Q: What does r²SCAN+rVV10 give for Cd substituting for Al (site 7 of 8) in Al8Se5S3 [Pm] (1 in 16) (remark: doubtful: it includes the strain energy of another functional's geometry)?
A: The substitution energy is 1.71 eV.

Task: estimate the r2SCAN result for a sheet of alpha-TiNI [Pmmn] (1 layer) (remark: doubtful: so small a gap may close between the k-points).
Answer: calculated band gap 0.04 eV

Task: estimate the rev-vdW-DF2 result for a neutral Te-on-Se antisite (site 3 of 4) in WSeTe [P3m1] (36-atom cell, from the pure elements).
Answer: formation energy 0.70 eV

Task: estimate the TPSS result for gallium incorporated on the silicon sublattice in ordered Si0.375Ge0.625 [P-43m, No. 215] (dopant: Ga, 16.7%).
Answer: calculated gap between filled and empty levels 0.000 eV

Task: estimate the PBE result for CuPt-ordered Ga0.5Al0.5As (11-20) (d_slab = 12.1 Å).
Answer: ionization energy 5.14 eV

Task: estimate the PBE result for ordered Hf0.5Zr0.5N [P4/mmm, No. 123].
Answer: density of states within about 0.2 eV of the Fermi level 0.320 states/eV per atom and mean Fermi velocity 9.808 10⁵ m/s

Task: estimate the PBE result for Ag1 Al1 F5 K1 [Pmmm, No. 47] (remark: doubtful: it includes the strain energy of another functional's geometry).
Answer: energy of mixing from K2AlF5 and Ag2AlF5 in the P4/mmm structure -1.023 meV/atom

Task: estimate the PW91 result for ordered NiGe0.5Si0.5 (0 1 0) [P21/m, No. 11] (d_slab = 6.8 Å) (remark: doubtful: it includes the strain energy of another functional's geometry).
Answer: surface energy 1.55 J/m²

Q: What does TPSS give for Al3 As3 Ga2 P2 (1 0 0) [Imm2, No. 44] (d_slab = 5.9 Å) (remark: doubtful: it includes the strain energy of another functional's geometry)?
A: The surface energy is 0.78 J/m².

Q: What does SevenNet-0 (machine-learned potential) give for ordered Hf0.5Ti0.5O2 (1 1 0) [Pmc21, No. 26] (d_slab = 7.1 Å) (remark: doubtful)?
A: The surface energy is 0.44 J/m².

Task: estimate the PBEsol result for TlIn [R-3m] (remark: doubtful: it includes the strain energy of another functional's geometry).
Answer: formation energy 0.03 eV per atom

Q: What does PET-OMAD-S (machine-learned potential) give for a neutral vacant lanthanum site in La1 Pt3 Si1 [Pm, No. 6] (30-atom cell, μ_i = μ_i(pure element))?
A: The formation energy is 4.54 eV.

Task: estimate the PBE result for a sheet of SnSeTe.
Answer: density of states within about 0.4 eV of the Fermi level 0.378 states/eV per atom

Q: What does HSE06 give for Hf substituting for In (site 1 of 2) in InGaP2 [Cm] (16.7% Hf) (remark: doubtful: the moment doesn't fit the electron count, so bands are partly filled on this k-mesh)?
A: The calculated widest gap near the Fermi level is 1.549 eV, the calculated gap between filled and empty levels is 0.000 eV, the net spin moment of the cell is 0.506 μB and the largest spin moment on one atom is 0.207 μB.
When undoped Ga0.5In0.5P (alloy, F-43m) is measured, the band gap is 1.9 eV (298 K, direct, random alloy (disordered Ga/In)).

Task: estimate the PBEsol result for Ag1 Cu1 Ti4 (1 1 0) [P4/mmm, No. 123] (d_slab = 4.1 Å).
Answer: surface energy 2.00 J/m²

Task: estimate the SevenNet-l3i5 (machine-learned potential) result for Pb3 Si3 Sn2 [Pm, No. 6].
Answer: bulk modulus 40 GPa